Relaxed structures from a DFT study of C2H5 adsorbed on Ir(111) precovered with 3.1 acac per nm²

They can include metastable forms and reference structures, such as a clean host or a free molecule. Learned potentials proposed many of the starting structures, and made any amorphous part.

A slab (C25H35Ir150O10), relaxed in rev-vdW-DF2 with the first 100 atoms held:
220
Lattice="13.643 0 0 -6.8215 11.8152 0 0 0 30" pbc="T T F"
Ir 1.364 0.788 6
Ir 4.093 0.788 6
Ir 6.821 0.788 6
Ir 9.55 0.788 6
Ir 12.279 0.788 6
Ir 0 3.151 6
Ir 2.729 3.151 6
Ir 5.457 3.151 6
Ir 8.186 3.151 6
Ir 10.914 3.151 6
Ir -1.364 5.514 6
Ir 1.364 5.514 6
Ir 4.093 5.514 6
Ir 6.822 5.514 6
Ir 9.55 5.514 6
Ir -2.729 7.877 6
Ir 0 7.877 6
Ir 2.729 7.877 6
Ir 5.457 7.877 6
Ir 8.186 7.877 6
Ir -4.093 10.24 6
Ir -1.364 10.24 6
Ir 1.364 10.24 6
Ir 4.093 10.24 6
Ir 6.822 10.24 6
Ir 0 0 8.228
Ir 2.729 0 8.228
Ir 5.457 0 8.228
Ir 8.186 0 8.228
Ir 10.914 0 8.228
Ir -1.364 2.363 8.228
Ir 1.364 2.363 8.228
Ir 4.093 2.363 8.228
Ir 6.822 2.363 8.228
Ir 9.55 2.363 8.228
Ir -2.729 4.726 8.228
Ir 0 4.726 8.228
Ir 2.729 4.726 8.228
Ir 5.457 4.726 8.228
Ir 8.186 4.726 8.228
Ir -4.093 7.089 8.228
Ir -1.364 7.089 8.228
Ir 1.364 7.089 8.228
Ir 4.093 7.089 8.228
Ir 6.821 7.089 8.228
Ir -5.457 9.452 8.228
Ir -2.729 9.452 8.228
Ir 0 9.452 8.228
Ir 2.729 9.452 8.228
Ir 5.457 9.452 8.228
Ir 0 1.575 10.456
Ir 2.729 1.575 10.456
Ir 5.457 1.575 10.456
Ir 8.186 1.575 10.456
Ir 10.914 1.575 10.456
Ir -1.364 3.938 10.456
Ir 1.364 3.938 10.456
Ir 4.093 3.938 10.456
Ir 6.822 3.938 10.456
Ir 9.55 3.938 10.456
Ir -2.729 6.301 10.456
Ir 0 6.301 10.456
Ir 2.729 6.301 10.456
Ir 5.457 6.301 10.456
Ir 8.186 6.301 10.456
Ir -4.093 8.665 10.456
Ir -1.364 8.665 10.456
Ir 1.364 8.665 10.456
Ir 4.093 8.665 10.456
Ir 6.821 8.665 10.456
Ir -5.457 11.027 10.456
Ir -2.729 11.027 10.456
Ir 0 11.027 10.456
Ir 2.729 11.027 10.456
Ir 5.457 11.027 10.456
Ir 1.364 0.788 12.684
Ir 4.093 0.788 12.684
Ir 6.821 0.788 12.684
Ir 9.55 0.788 12.684
Ir 12.279 0.788 12.684
Ir 0 3.151 12.684
Ir 2.729 3.151 12.684
Ir 5.457 3.151 12.684
Ir 8.186 3.151 12.684
Ir 10.914 3.151 12.684
Ir -1.364 5.514 12.684
Ir 1.364 5.514 12.684
Ir 4.093 5.514 12.684
Ir 6.822 5.514 12.684
Ir 9.55 5.514 12.684
Ir -2.729 7.877 12.684
Ir 0 7.877 12.684
Ir 2.729 7.877 12.684
Ir 5.457 7.877 12.684
Ir 8.186 7.877 12.684
Ir -4.093 10.24 12.684
Ir -1.364 10.24 12.684
Ir 1.364 10.24 12.684
Ir 4.093 10.24 12.684
Ir 6.822 10.24 12.684
Ir 8.184 0.007 14.906
Ir 10.923 0.025 14.944
Ir 1.362 2.342 14.936
Ir 4.07 2.345 14.933
Ir -1.357 2.354 14.923
Ir 6.809 2.357 14.9
Ir 9.537 2.369 14.942
Ir -2.72 4.724 14.89
Ir 0.008 4.731 14.881
Ir 2.755 4.714 14.919
Ir 5.456 4.719 14.939
Ir 8.182 4.706 14.894
Ir -4.074 7.072 14.877
Ir -1.357 7.076 14.884
Ir 1.369 7.107 14.893
Ir 4.095 7.096 14.916
Ir 6.807 7.092 14.901
Ir -2.721 9.443 14.888
Ir 2.732 9.448 14.945
Ir 8.172 9.432 14.901
Ir 0.006 9.45 14.905
Ir -6.816 11.81 14.905
Ir -4.067 11.791 14.931
Ir -1.351 11.793 14.927
Ir 5.453 9.463 14.951
Ir 0.025 6.306 17.05
Ir 8.209 6.322 17.018
Ir -4.091 8.616 17.037
Ir -0.028 1.621 17.103
Ir 2.695 1.55 17.124
Ir 5.426 1.568 17.077
Ir 10.869 1.601 17.128
Ir 4.056 3.944 17.142
Ir -1.328 3.964 17.081
Ir 1.368 3.977 17.061
Ir 6.85 3.995 17.088
Ir 9.515 3.988 17.071
Ir 2.686 6.324 17.066
Ir 5.439 6.322 17.126
Ir -1.388 8.615 17.093
Ir 6.821 8.667 17.121
Ir -5.423 10.976 17.087
Ir -2.707 10.979 17.118
Ir 0.057 11.07 17.079
Ir 2.753 11.066 17.075
Ir 8.111 1.621 17.226
Ir -2.707 6.276 17.227
Ir 4.069 8.703 17.159
Ir 5.512 11.081 17.236
Ir 1.322 8.687 17.26
O 9.626 4.533 19.046
O -0.235 1.266 19.08
C 5.714 1.729 19.13
O 7.067 3.665 19.067
C -1.663 4.141 19.129
C -2.808 5.197 19.144
C -1.007 8.816 19.131
O 0.364 10.775 19.055
C -5.734 11.153 19.134
C 6.455 11.694 19.148
O 2.594 1.252 19.246
O 10.897 1.962 19.218
C 7.163 2.288 19.163
O 4.203 3.638 19.246
C 5.523 6.431 19.248
C 0.437 9.402 19.159
O 4.037 8.33 19.329
O 7.058 8.293 19.269
O -2.583 10.654 19.257
H 5.677 0.75 19.631
H -0.979 7.844 19.634
H -0.777 4.532 19.655
H 5.531 5.424 19.678
C 6.734 7.157 19.705
H -5.665 10.186 19.652
C 1.949 0.342 19.814
C 4.825 2.707 19.811
C 11.507 2.893 19.788
C 4.373 7.205 19.774
C -1.958 9.715 19.814
H -3.365 7.042 20.148
H 4.545 11.583 20.17
H 8.172 0.758 20.308
C 8.004 1.843 20.343
H 8.959 2.374 20.327
C -2.785 6.13 20.345
H 2.259 9.365 20.315
H 5.563 10.123 20.325
C 5.575 11.22 20.294
H 8.007 5.625 20.408
C 1.228 8.998 20.385
H 1.239 7.905 20.483
H 2.933 5.878 20.571
H -1.753 6.406 20.6
C 7.526 6.538 20.811
C 3.648 6.628 20.957
H -3.229 5.618 21.219
H 8.288 7.232 21.184
C 1.98 0.342 21.32
H 7.484 2.093 21.288
C 4.757 2.703 21.314
C 11.69 2.777 21.274
H 0.755 9.435 21.287
C -2.149 9.595 21.304
H 5.968 11.6 21.258
H -0.871 2.759 21.483
H 3.099 7.399 21.507
H 4.341 6.095 21.624
H 6.862 6.22 21.632
H -3.197 9.779 21.578
H 2.981 0.591 21.691
H 1.284 1.126 21.666
H 4.927 1.7 21.726
H 11.223 1.864 21.66
H 3.797 3.111 21.659
H 5.569 3.354 21.683
H -1.824 8.62 21.683
H -5.175 11.198 21.733
H 11.274 3.661 21.781
H -1.532 10.374 21.786
